Crystal  Space group  Case  Method  Remark  Formation energy [eV]
TaVCSi  P-3m1  neutral tantalum self-interstitial, supercell size: 32 atoms, reference: pure elements  DFT-HSE06  doubtful: it includes the strain energy of another functional's geometry  2.84
VKS<sub>2</sub>O<sub>8</sub>  R-3  neutral vanadium self-interstitial, supercell size: 36 atoms, reference: pure elements  r²SCAN+D3(BJ)  -  0.88
La<sub>8</sub>As<sub>3</sub>P<sub>3</sub>N  R-3m  neutral phosphorus monovacancy, supercell size: 30 atoms, reference: pure elements  DFT-r2SCAN  -  3.86
SnAlS<sub>2</sub>  R-3m  neutral sulfur-on-aluminum antisite defect, supercell size: 28 atoms, reference: pure elements  r²SCAN+rVV10  doubtful: it includes the strain energy of another functional's geometry  4.56
W2Mo2S5Te3  Pm  neutral Te vacancy (site 2 of 3), 24-atom cell, from the pure elements  r²SCAN+rVV10  -  2.65
PdPt<sub>6</sub>Mg  Fm-3m  neutral hydrogen interstitial, supercell size: 32 atoms, reference: pure elements  DFT-r2SCAN  -  0.50
Sn<sub>4</sub>Ge<sub>3</sub>Si<sub>9</sub>  Pm  neutral germanium self-interstitial, supercell size: 32 atoms, reference: pure elements  MACE-MPA-0 (machine-learned potential)  -  2.08
BiCaBS<sub>4</sub>  P-1  neutral sulfur monovacancy (site 1 of 3), supercell size: 28 atoms, reference: pure elements  vdW-DF-cx  -  3.22
Sn<sub>3</sub>Ag<sub>12</sub>Mg  P4/mmm  neutral magnesium-on-silver antisite defect (site 2 of 5), supercell size: 32 atoms, reference: pure elements  DFT-r2SCAN  -  -0.50
PbNbO3  Pm-3m  neutral Nb vacancy, 40-atom cell, from the pure elements  DFT-PBEsol  -  2.20
Mn<sub>6</sub>N  C2/m  neutral manganese monovacancy, supercell size: 28 atoms, chemical potential limit: Mn-rich  r²SCAN+rVV10  doubtful: it includes the strain energy of another functional's geometry  -3.77
Ti<sub>2</sub>NbSi<sub>2</sub>C<sub>5</sub>  P3m1  neutral carbon monovacancy (next to 3 Nb and 1 Si), supercell size: 30 atoms, reference: pure elements  vdW-DF2  doubtful: it includes the strain energy of another functional's geometry  0.31
ScRhNi2B  P4/mmm  neutral Rh vacancy, 30-atom cell, from the pure elements  DFT-HSE06  doubtful: it includes the strain energy of another functional's geometry  0.86
Al<sub>2</sub>FeMn  Cmcm  neutral iron monovacancy, supercell size: 32 atoms, reference: pure elements  DFT-r2SCAN  doubtful  0.17
AlZn<sub>3</sub>Mg<sub>2</sub>  R-3m  neutral magnesium monovacancy, supercell size: 24 atoms, reference: pure elements  DFT-PBEsol  -  0.99
CoPd7  Fm-3m  neutral Pd vacancy (next to 12 Pd), 32-atom cell, Pd-rich  PET-OMat-S (machine-learned potential)  -  1.18
Ga<sub>2</sub>PdY<sub>3</sub>Mg<sub>3</sub>  P31m  neutral palladium-on-gallium antisite defect, supercell size: 27 atoms, reference: pure elements  DFT (LDA)  doubtful: it includes the strain energy of another functional's geometry  0.07
SnRuLa  C2/m  neutral ruthenium self-interstitial, supercell size: 36 atoms, reference: pure elements  DFT-PBEsol  -  1.97
Al<sub>3</sub>ZnSc<sub>3</sub>Ge<sub>2</sub>  P31m  neutral aluminum self-interstitial, supercell size: 27 atoms, reference: pure elements  DFT-PBEsol  -  3.57
GaRh<sub>2</sub>V  I4/mmm  neutral gallium-on-vanadium antisite defect, supercell size: 32 atoms, reference: pure elements  BLYP  doubtful: it includes the strain energy of another functional's geometry  0.39
Ga<sub>2</sub>Pt<sub>2</sub>ScCa  P-3m1  neutral platinum-on-gallium antisite defect, supercell size: 36 atoms, reference: pure elements  DFT-PBEsol  doubtful  0.51
W2STe3  Pmn21  neutral W vacancy (next to 6 Te), 24-atom cell, from the pure elements  rVV10  -  1.75
SnSi3CGe3  Pmm2  neutral Ge-on-Sn antisite, 32-atom cell, from the pure elements  MS1  doubtful: it includes the strain energy of another functional's geometry  -0.61
Mo<sub>5</sub>Ta<sub>3</sub>  Cmmm  neutral molybdenum-on-tantalum antisite defect (site 1 of 2), supercell size: 32 atoms, chemical potential limit: Mo-rich  vdW-DF2  doubtful: it includes the strain energy of another functional's geometry  -0.13
Al<sub>7</sub>P<sub>5</sub>As<sub>2</sub>  Cm  neutral aluminum monovacancy (site 1 of 7), supercell size: 42 atoms, reference: pure elements  TM  doubtful: it includes the strain energy of another functional's geometry  4.98
Sn3GeSi2  I-4m2  neutral Sn vacancy (next to 4 Si), 30-atom cell, from the pure elements  DFT-r2SCAN  doubtful: it includes the strain energy of another functional's geometry  2.32
W<sub>2</sub>CaB<sub>6</sub>  Immm  neutral boron monovacancy (3-fold site), supercell size: 27 atoms, reference: pure elements  PET-MAD-S 1.6 (machine-learned potential)  -  2.19
Al<sub>3</sub>PtY<sub>4</sub>  Pmm2  neutral aluminum-on-platinum antisite defect, supercell size: 32 atoms, reference: pure elements  DFT-r2SCAN  -  1.87
AlInYN<sub>3</sub>  P2<sub>1</sub>  neutral aluminum monovacancy, supercell size: 36 atoms, reference: pure elements  r²SCAN+D3(BJ)  -  9.75
VOF  P4<sub>1</sub>2<sub>1</sub>2  neutral fluorine monovacancy, supercell size: 24 atoms, reference: pure elements  DFT-r2SCAN  -  5.99
RhWNb<sub>14</sub>  Cmmm  neutral tungsten-on-niobium antisite defect (site 4 of 6), supercell size: 32 atoms, reference: pure elements  MACE-MPA-0 (machine-learned potential)  -  0.27
Sr6SiSn2  P31m  neutral Sn vacancy, 27-atom cell, from the pure elements  LAK  doubtful: it includes the strain energy of another functional's geometry  2.38